Q: What does r2SCAN give for W2IrPt (space group #47)?
A: The d_NN(W–W) is 2.64 Å, the d_NN(Ir–Ir) is 2.74 Å and the d_NN(Pt–Pt) is 2.74 Å.